Computed values

According to rev-vdW-DF2 + harmonic transition-state theory, outward diffusive transport of P at the mixed Al–Sc termination of Al3Sc(111) (P coverage 1.1 nm⁻², lowest-energy subsurface site (depth ≤ 2.15 Å) → lowest-energy adsorption site) (remark: not checked against measurements; a host atom moved far off its site; metastable, as a structure with a displaced host atom lies over 1 eV lower; the saddle leads to a state with a displaced host atom) has a log₁₀[k(200 °C)/s⁻¹] of 12.0, a log₁₀[k(300 °C)/s⁻¹] of 12.2 and a log₁₀[k(400 °C)/s⁻¹] of 12.3.
At the optB88-vdW//rev-vdW-DF2 level, HI on Mo(110) with 1.8 preadsorbed CH2CHCHCH2 per nm² (simulation cell of 1.12 nm² in the surface plane) (remark: the same calculation in rev-vdW-DF2 missed its lab check on clean surfaces; an adsorbed state may be short-lived; the layer has a lower arrangement that the search missed) shows a change in adsorption energy relative to the clean surface (positive = weaker binding) of 0.05 eV.
At the r2SCAN-D4/SMD//B3LYP-D4 with no outer waters level, the complexation of aqueous [Hf(OH)4(H2O)2] by C4H7NO4 to form [Hf(C4H5NO4)(OH)2(H2O)3] with loss of H2O (ligand, in any protonation state: iminodiacetate) (remark: not checked against measurements, and ωB97M-V/SMD's mean absolute error on binding constants is 9.3 log units) shows a logarithmic equilibrium constant log K at 25 °C of 10.0.
At the r2SCAN meta-GGA level, an O atom (bonded to 3 In and 1 Zn; 3.17 Å from the defect) at an O vacancy (charge +2; the missing O was bonded to 3 In and 1 Zn; nearest metals Zn at 2.0 Å, In at 2.4 Å, In at 2.5 Å, In at 2.6 Å and In at 3.3 Å) in a-InZnO (In:Zn = 2:1) (remark: such values missed their lab check; a learned potential made the glass; the sign means little, as η is near 1) shows a ¹⁷O NMR quadrupolar coupling parameter C_Q of 1.44 MHz and an EFG asymmetry parameter η of 0.90.
According to DFT (PBEsol), a supported Mn3 cluster on low-cristobalite SiO2(101) covered with OSiMe3 at 2.4 groups/nm² and OH at 2.4 groups/nm² (unreacted on the surface) (remark: the same calculation in r2SCAN+rVV10 missed its lab check; may include a change of the surface itself; an atom lies within the surface; rests on an intact structure that is metastable against reacting with the surface; its magnetic state differs between methods; the flat form isn't level) has a flat-lying to heaped or upright conversion energy of -0.84 eV.
At the r2SCAN meta-GGA level, oxygen on the silicon site at the undissociated 60° dislocation in silicon [Fd-3m, no. 227] (Burgers vector 1/2⟨110⟩, line along ⟨110⟩, glide plane (111), core structure: glide set, with a 5/7 ring and its core atoms paired along the line, one defect per 15.4 Å of line) (remark: this method missed its lab check; the clean dislocation would itself be charged) shows a binding energy to the dislocation in charge state 0 (positive = attractive) of 2.96 eV.
At the HSE06 on r2SCAN geometries level, a Ga atom (bonded to 4 O; 3.90 Å from the defect) at an O vacancy holding one H (charge +1; as H on metal; the missing O was bonded to 3 In and 1 Ga; nearest metals In at 2.1 Å, Ga at 2.2 Å, In at 2.2 Å, In at 2.5 Å and In at 3.4 Å) in amorphous In-Ga oxide (In:Ga = 3:1) (remark: such values missed their lab check; a learned potential made the glass) shows a C_Q (e²qQ/h) of ⁷¹Ga of -16.0 MHz.
According to r2SCAN with a full core hole, an O atom (neighbours Zn at 1.93 Å (which has 4 O), Zn at 2.01 Å (5 O), Zn at 2.04 Å (4 O), Zn at 2.08 Å (4 O)) in amorphous Ga-Zn oxide (Ga:Zn = 1:5) (defect-free, quenched sample 4, 1 eV broadening, energy scale calibrated to ZnO's measured peak) (remark: such values missed their lab check; a learned potential made the glass) has an oxygen K-edge photoabsorption onset (defined by σ reaching 0.25 Mb) of 531.51 eV, a center of mass of the O K-edge XAS spectrum between 528 and 548 eV of 538.81 eV, a location of the 1st of 2 maxima in the O K-edge absorption cross-section of 534.0 eV and an O K-edge photoabsorption peak location (no. 2 of 2) of 540.6 eV.
At the r2SCAN ΔSCF level, the aluminum–tantalum complex (Al_Hf–Ta_Hf) in monoclinic hafnia (charge 0, atom: Ta with 7 O at 1.95 to 2.26 Å, part of the defect) (remark: such values missed their lab check, which had only other elements; the frozen core may make Ta's shifts 10 to 20% too large) shows a Ta 4f XPS chemical shift vs. Ta on the Hf site (q = +1) of -0.43 eV, an initial-state contribution to the Ta 4f core-level shift relative to substitutional Ta on the Hf site in charge state +1 of -0.44 eV and a final-state relaxation contribution to the Ta 4f BE shift (reference: Ta on the Hf sublattice at charge +1) of 0.01 eV.
At the r2SCAN meta-GGA level, an In atom (with a share of the trapped electrons; neighbours O at 2.13, 2.19 and 2.40 Å; nearest metal In at 3.12 Å; 4.07 Å from the defect) at an O vacancy holding one H (charge -1; as H on metal; the missing O was bonded to 4 In; nearest metals In at 2.0 Å, In at 2.2 Å, In at 2.4 Å, In at 2.6 Å and Ga at 3.4 Å) in a-InGaO (In:Ga = 2:1) (remark: not checked against measurements; a learned potential made the glass; it may ionize in a larger cell; metals trap two of the electrons, and in HSE06 such forms are almost never as stable as charge +1; includes a lasting rearrangement of the glass; without the cell's charged background, about 0.2 eV higher per unit of positive charge; with the core hole its sign may differ) shows an In 1s XPS binding energy shift (initial-state approximation) referenced to the mean of all In sites in the defect-free film of 0.23 eV and a change in the atom's initial-state In 1s binding energy on introducing the defect of -0.13 eV.
According to DFT (PBEsol), the band of the antisymmetric N-C stretch of CH3 bonded to N (one mode per cell) at the reacting site after the step SiMe3(NMe2) → SiMe3* + NMe2* on bare Al(111) (1.1 nm² cell) (remark: not checked against measurements; the product may have lower forms) has an integrated IR absorption intensity per cell, polarised along the surface normal of 0.0 km/mol.
At the r2SCAN+rVV10//rev-vdW-DF2 level, the reaction CH3CH(CH3)OH* → CH3CH(CH2)OH* + H* on Ir(111) precovered with 1.9 (Cp) per nm² (1.61 nm² cell) (remark: the same calculation in rev-vdW-DF2 missed its lab check on clean surfaces' barriers; the layer has a lower arrangement that the search missed) shows an E_TS − E_IS, with the adsorbed reactant as initial state of 0.73 eV and an energy of the activated complex relative to the reactant in the gas phase of -0.14 eV.
At the r2SCAN meta-GGA level, an O atom (bonded to 1 In and 2 Ga; 3.17 Å from the defect) at an O vacancy holding two H (charge 0; as two H on metals; the missing O was bonded to 1 In and 2 Ga; nearest metals Ga at 2.0 Å, In at 2.0 Å, Ga at 2.4 Å, Ga at 3.0 Å and Ga at 3.2 Å) in a-InGaO (In:Ga = 1:5) (remark: such values missed their lab check; a learned potential made the glass) shows a ¹⁷O NMR quadrupolar coupling parameter C_Q of 3.05 MHz and an EFG asymmetry parameter η of 0.22.
At the r2SCAN + T-matrix level, an interstitial carbon atom (C_i) in zincblende boron phosphide [F-43m, no. 216] (zero net charge) (remark: not checked against measurements) shows a lowest-lying phonon scattering resonance frequency, phase-shift derived, sharp or broad of 5.1 THz.
At the LAK on r2SCAN geometries level, heavily beryllium-doped 3C-SiC (F-43m, doping concentration 1.5×10²¹ cm⁻³, 3.12% Si-site substitution) (ordered neutral dopants, r2SCAN lattice parameters of the pristine host, site symmetry 3m, spin-orbit coupling neglected) (remark: not checked against measurements; another form is close in energy, and other methods may prefer it) shows an energy shift on doping of the lowest component of the split valence band maximum in the minority-spin channel of -0.531 eV, a minority-spin spectral weight of the lowest VBM sublevel of 7 %, a doping-induced energy shift of the second-lowest VBM sublevel, minority spin of -0.184 eV, a share of the valence-band-edge spectral weight in its second-lowest split component (minority spin) of 23 %, a minority-spin ΔE of the third-lowest split VBM level relative to the undoped VBM of 0.176 eV and a spectral weight, third-lowest split VBM level, minority spin of 59 %.
At the r2SCAN ΔSCF level, the metal atom (of those within 4 Å) whose 1s level changes most at interstitial H (charge +1) in non-crystalline In–Ga–Zn oxide with [In]:[Ga]:[Zn] = 4:1:1 (remark: not checked against measurements; a learned potential made the glass; without the cell's charged background, about 0.2 eV higher per unit of positive charge; some sites aren't minima in HSE06; some sites include a lasting rearrangement of the glass) shows a Ga 2p BE shift vs. the defect-free film's Ga mean (average of 4 Ga sites) of 0.19 eV, a lowest Ga 2p chemical shift from the mean gallium binding energy in the defect-free film (4 sites where the atom is gallium) of -0.51 eV, a Ga 2p BE shift vs. the defect-free film's Ga mean (highest of 4 sites occupied by Ga) of 0.58 eV, an In 3d BE shift vs. the defect-free film's In mean (average of 22 In sites) of 0.22 eV, a lowest In 3d chemical shift from the mean indium binding energy in the defect-free film (22 sites where the atom is indium) of -0.39 eV and an In 3d BE shift vs. the defect-free film's In mean (highest of 22 sites occupied by In) of 0.74 eV.